First-principles data

formula & space group & system & theory & result & expt. \\
\hline
TiAg$_{6}$Al intermetallic & Pmm2 & - & DFT-PBEsol & density ρ 9.221 g/cm^3; average nearest-neighbor distance ⟨d$_{NN}$⟩ 2.788 Å; cell parameter a 4.695 Å; lattice parameter b 5.586 Å; c-axis length 4.958 Å; ⟨d$_{NN}$⟩ (Ag site, 12-fold coordination) 2.845 Å & - \\
yttrium chromium silicide Y$_{2}$Cr$_{2}$Si$_{3}$ & C2/m & - & DFT-r2SCAN & density ρ 4.564 g/cm^3; average nearest-neighbor distance ⟨d$_{NN}$⟩ 2.519 Å; cell parameter a 9.597 Å; lattice parameter b 4.040 Å; c-axis length 7.683 Å; interaxial angle β in the conventional cell 116.6 deg & - \\
BaMgPb intermetallic & P4/nmm & - & DFT-r2SCAN & density ρ 5.973 g/cm^3; average nearest-neighbor distance ⟨d$_{NN}$⟩ 3.258 Å; cell parameter a 4.988 Å; c-axis length 8.242 Å; ⟨d$_{NN}$⟩ (Mg site, 4-fold coordination) 3.062 Å & - \\
Mg$_{2}$Ni$_{8}$ZnAu intermetallic & P-4m2 & - & DFT-r2SCAN & density ρ 8.707 g/cm^3; average nearest-neighbor distance ⟨d$_{NN}$⟩ 2.473 Å; cell parameter a 4.722 Å; c-axis length 6.675 Å; ⟨d$_{NN}$⟩ (Mg site, 16-fold coordination) 2.800 Å & - \\
Ga$_{2}$ZnAsPO$_{7}$ & R3 & - & DFT-HSE06 & density ρ 4.298 g/cm^3; average nearest-neighbor distance ⟨d$_{NN}$⟩ 1.759 Å; cell parameter a 4.990 Å; c-axis length 22.73 Å; ⟨d$_{NN}$⟩ (Zn site, 6-fold coordination) 2.227 Å & - \\
Rb3NbSe3Te & Cmc21 & Cm order with 40% unlike pairs & DFT-HSE06 & density ρ 3.799 g/cm^3; average nearest-neighbor distance ⟨d$_{NN}$⟩ 2.818 Å; cell parameter a 10.83 Å; lattice parameter b 13.14 Å; c-axis length 8.768 Å & - \\
Mn2FeRh2CoAl2 & P-4m2 & - & DFT-PBEsol & density ρ 8.216 g/cm^3; average nearest-neighbor distance ⟨d$_{NN}$⟩ 2.508 Å; cell parameter a 4.108 Å; c-axis length 5.802 Å; ⟨d$_{NN}$⟩ (Rh site, 8-fold coordination) 2.514 Å & - \\
C15 Os$_{2}$La & Fd-3m & - & DFT-PBEsol & density ρ 15.35 g/cm^3; average nearest-neighbor distance ⟨d$_{NN}$⟩ 2.864 Å; cell parameter a 7.661 Å; ⟨d$_{NN}$⟩ (La site, 16-fold coordination) 3.211 Å & a = 7.737 Å (C15) \\
magnesium tin fluoride MgSnF$_{6}$ & Fm-3m & - & DFT-r2SCAN & density ρ 3.503 g/cm^3; average nearest-neighbor distance ⟨d$_{NN}$⟩ 1.965 Å; cell parameter a 7.869 Å; ⟨d$_{NN}$⟩ (Sn site, 6-fold coordination) 1.970 Å & - \\
Zr$_{4}$AlIn intermetallic & Cm & - & DFT-r2SCAN & density ρ 6.528 g/cm^3; average nearest-neighbor distance ⟨d$_{NN}$⟩ 2.887 Å; cell parameter a 11.99 Å; lattice parameter b 9.974 Å; c-axis length 10.50 Å; interaxial angle β in the conventional cell 124.8 deg & - \\
Ba$_{4}$Pt intermetallic & Pm-3m & -0.75% biaxial strain in the (001) plane & DFT-r2SCAN & density ρ 4.818 g/cm^3; average nearest-neighbor distance ⟨d$_{NN}$⟩ 3.434 Å; shortest Pt–X distance (X in the first shell) 3.164 Å; longest Pt bond length in the first coordination shell 3.203 Å; ε$_{zz}$ (z normal to the (001) plane) 0.481 % & - \\
S & R-3m & at 1.5 GPa & r2SCAN+D3(BJ) & density ρ 2.634 g/cm^3; average nearest-neighbor distance ⟨d$_{NN}$⟩ 1.868 Å; avg. 1NN shell distance (S site) 1.868 Å & S (orthorhombic, Fddd) at ambient pressure: density 2.09 g/cm³ (293 K) \\